Simulation summary

Task: estimate the hybrid DFT (HSE06) result for MoW2H3 (Cmcm).
Answer: longitudinal wave velocity of the polycrystalline aggregate 6.025 km/s, vt (polycrystal) 3.372 km/s and Debye temperature ΘD from the average sound velocity 544.3 K

Q: What does MACE-MPA-0 (machine-learned potential) give for MnCo3Se4 (P-43m)?
A: The longitudinal wave velocity of the polycrystalline aggregate is 3.434 km/s, the vt (polycrystal) is 1.866 km/s and the Debye temperature ΘD from the average sound velocity is 232.0 K.

Q: What does DFT (PBEsol) give for PbZn3TeSeS2 (Pm)?
A: The longitudinal wave velocity of the polycrystalline aggregate is 3.438 km/s, the vt (polycrystal) is 1.565 km/s and the Debye temperature ΘD from the average sound velocity is 180.8 K.

Task: estimate the DFT (r2SCAN) result for Sc6AlSnC2 (Fm-3m).
Answer: longitudinal wave velocity of the polycrystalline aggregate 7.582 km/s, vt (polycrystal) 4.781 km/s and Debye temperature ΘD from the average sound velocity 593.0 K

Task: estimate the CHGNet 0.3.0 (machine-learned potential) result for CrSnO4 (P213).
Answer: longitudinal wave velocity of the polycrystalline aggregate 2.956 km/s, vt (polycrystal) 1.292 km/s and Debye temperature ΘD from the average sound velocity 173.8 K

Q: What does DFT (PBEsol) give for AgCuZnSiTe3Se (P1)?
A: The longitudinal wave velocity of the polycrystalline aggregate is 3.856 km/s, the vt (polycrystal) is 1.945 km/s and the Debye temperature ΘD from the average sound velocity is 219.1 K.

Q: What does DFT (PBEsol) give for La2Ir2Cu (Immm)?
A: The longitudinal wave velocity of the polycrystalline aggregate is 3.637 km/s, the vt (polycrystal) is 1.495 km/s and the Debye temperature ΘD from the average sound velocity is 183.4 K.

Q: What does DFT (PBEsol) give for Ga4AlAs5 (I-4)?
A: The longitudinal wave velocity of the polycrystalline aggregate is 5.040 km/s, the vt (polycrystal) is 2.918 km/s and the Debye temperature ΘD from the average sound velocity is 340.5 K.

Task: estimate the DFT (LDA) result for WMo2Cr (F-43m).
Answer: longitudinal wave velocity of the polycrystalline aggregate 6.136 km/s, vt (polycrystal) 3.220 km/s and Debye temperature ΘD from the average sound velocity 443.3 K

Task: estimate the DFT (PBEsol) result for Ba2MgCdPt4In2 (C222).
Answer: longitudinal wave velocity of the polycrystalline aggregate 3.308 km/s, vt (polycrystal) 1.479 km/s and Debye temperature ΘD from the average sound velocity 174.5 K

Task: estimate the PET-OMat-S (machine-learned potential) result for MgZrPdGa (F-43m).
Answer: longitudinal wave velocity of the polycrystalline aggregate 4.732 km/s, vt (polycrystal) 2.358 km/s and Debye temperature ΘD from the average sound velocity 300.8 K

Q: What does PET-OMat-S (machine-learned potential) give for Hf3P4 (I-43d)?
A: The longitudinal wave velocity of the polycrystalline aggregate is 4.838 km/s, the vt (polycrystal) is 2.592 km/s and the Debye temperature ΘD from the average sound velocity is 334.0 K.